First-principles data

We ran HSE06+D3(BJ) on ZrSeS (Cm) and found that its ΔE_mix vs. P63mc ZrS₂ and P63mc ZrSe₂ is 5.077 meV/atom.